Computed values

compound & space group & experiment & method & remark & formation energy per atom [eV/atom] \\
\hline
CdZn3S3Se & R3m & - & r2SCAN+D3(BJ)-ATM & doubtful: it includes the strain energy of another functional's geometry & -0.91 \\
TaMo2N3 & R32 & - & optB88-vdW & - & -0.79 \\
KNa7Se4 & P-43m & - & PET-OMAD-S (machine-learned potential) & - & -1.03 \\
rhombohedral BiCa2I & R-3m & - & HSE06 & - & -1.32 \\
trigonal Sn2Ge7Si3 & P3m1 & - & r2SCAN & - & 0.09 \\
tetragonal AlGa2CuLa & I-4m2 & - & PET-OMat-S (machine-learned potential) & - & -0.53 \\
orthorhombic AgRb3O2 & Ibam & - & MACE-MPA-0 (machine-learned potential) & - & -0.93 \\
orthorhombic Ca2SiO4 & Fddd & Ca2SiO4 (β (larnite), P21/c): formation enthalpy = -2304.8 kJ/mol (298 K) & MACE-MPA-0 (machine-learned potential) & - & -3.21 \\
orthorhombic NbHfC & Pmn21 & - & r2SCAN+SOC & - & -0.67 \\
Ti5Pt & Cmmm & - & r2SCAN & - & -0.37 \\
monoclinic BeMgGe2As2P2 & C2 & - & PET-OMAD-S (machine-learned potential) & - & -0.20 \\
rhombohedral MgHg3Se2Te2 & R3m & - & PBEsol & - & -0.38 \\
monoclinic ZrIn2F6 & C2/m & - & PET-MAD-S 1.6 (machine-learned potential) & - & -3.07 \\
hexagonal FeVSb & P63/mmc & - & LDA & doubtful & -0.04 \\
hexagonal Ga5CuZr3 & P-62m & - & PBEsol & - & -0.54 \\
rhombohedral SrLi2Na2P2 & R-3m & - & r2SCAN & - & -0.83 \\